wurtzite ZnO in P63mc, Re on Zn's site, charge +3, spin 1, about C3v symmetry, nucleus: Zn with 4 O at 1.90 to 2.23 Å, 3.11 Å from the atom with the most spin, mean of 3 alike; DD-PBE0 on HSE06 geometries; quadrupole coupling eQVzz/h of ⁶⁷Zn 44.3 MHz; net spin on the atom (in its Voronoi cell) 0.010 electrons
BN in F-43m, Zn on B's site, charge +1, spin 1, about C3v symmetry, nucleus: Zn with 4 N at 1.79 to 1.83 Å, part of the defect, 1.83 Å from the atom with the most spin; r²SCAN on HSE06 geometries; quadrupole coupling eQVzz/h of ⁶⁷Zn -38.5 MHz; net spin on the atom (in its Voronoi cell) 0.135 electrons
monoclinic indium gallium zinc oxide in P2/m, F$_{i}$–Li$_{Zn}$ center, Ga and Zn ordered in rows, charge -1, spin 1/2, about C1 symmetry, nucleus: Zn with 5 O at 1.97 to 2.12 Å, 2.12 Å from the atom with the most spin; hybrid DFT (HSE06); quadrupole coupling eQVzz/h of ⁶⁷Zn 11.3 MHz; field-gradient asymmetry η 0.60; net spin on the atom (in its Voronoi cell) -0.001 electrons; net s spin on the atom (in its PAW sphere) -0.005 electrons; net p spin on the atom (in its PAW sphere) -0.005 electrons; net d spin on the atom (in its PAW sphere) 0.009 electrons
α-aluminum(III) oxide, Zn$_{Al}$–Ge$_{Al}$ center, charge +1, spin 1/2, about C1 symmetry, nucleus: Zn with 6 O at 1.92 to 2.18 Å, part of the defect, 2.08 Å from the atom with the most spin; PBEsol on HSE06 geometries; quadrupole coupling eQVzz/h of ⁶⁷Zn -29.4 MHz; net spin on the atom (in its Voronoi cell) 0.139 electrons
bixbyite diindium trioxide, Zn$_{In}$–Ti$_{In}$ center, charge +1, spin 1/2, on the In site with 6 O at a mean 2.19 Å and the In site with 6 O at a mean 2.19 Å, about C1 symmetry, nucleus: Zn with 4 O at 1.98 to 2.13 Å, part of the defect, 2.68 Å from the atom with the most spin; PBEsol on HSE06 geometries (remark: a lower, rearranged state exists); quadrupole coupling eQVzz/h of ⁶⁷Zn -7.74 MHz; net spin on the atom (in its Voronoi cell) 0.019 electrons